DFT results

compound & space group & system & theory & remark & result & experiment \\
\hline
ordered GeS$_{0.5}$Se$_{1.5}$ & Cm & - & rVV10 & - & E$_{form}$ -0.21 eV per atom & - \\
Cl6 Cs1 Ga1 In1 K1 & R3 & - & r²SCAN+D3(BJ) & doubtful: it includes the strain energy of another functional's geometry & E$_{form}$ -1.69 eV per atom & - \\
Al1 Pt2 Sc3 & Immm & - & LDA & - & near-Fermi-level density of states (DOS, window half-width ≈ 0.2 eV) 0.641 states/eV per atom & - \\
orthorhombic vanadium pentoxide & Pmmn & +1.5% biaxial strain in the (100) plane & r2SCAN & - & elastic strain energy 1.920 meV atom⁻¹; average in-plane normal stress (+ tensile, − compressive) 1.535 GPa & - \\
Bi1 Co1 Ti1 & F-43m & - & PET-OMAD-S (machine-learned potential) & - & polycrystalline longitudinal sound velocity 4.535 km s⁻¹; speed of sound (shear waves, polycrystal) 2.351 km s⁻¹; Debye temperature from elastic constants 301.6 K & - \\
VRu2 & Immm & +1.6% biaxial strain in the (100) plane, other dimensions held & MACE-MPA-0 (machine-learned potential) & - & elastic strain energy 13.05 meV atom⁻¹; average in-plane normal stress (+ tensile, − compressive) 8.912 GPa & - \\
Mg2SiO4 & Fd-3m & +3% uniaxial strain along [111], other dimensions held & DD-RSH-CAM & - & theoretical minimum direct energy gap 8.764 eV & unstrained Mg2SiO4 (forsterite, Pnma): band gap 7.8 eV \\
As4S7 & P-1 & - & r²SCAN+D3(BJ) & - & softest optical mode frequency at q = 0 (negative if unstable) -96.24 cm⁻¹ & - \\